[RPBE on rescaled r²SCAN geometries] cubic RuAl [Pm-3m], freestanding 0.75 nm (100) film, 5 atomic layers, Al-terminated on both sides, ordered N adlayer of 5.6 atoms/nm² on the top surface: density of states at the Fermi level (per atom of the conductor) = 0.442 states/(eV atom)